{"formula": "Ba2Sn3O8", "sg": "C2/m", "xc": "r²SCAN", "strongest Raman line [cm-1]": 599, "strongest Raman line percent of area": 26, "strongest Raman line efficiency [×10⁻⁹ per cm per sr]": 71, "total Raman efficiency [×10⁻⁹ per cm per sr]": 280, "mean electronic permittivity": 3.53}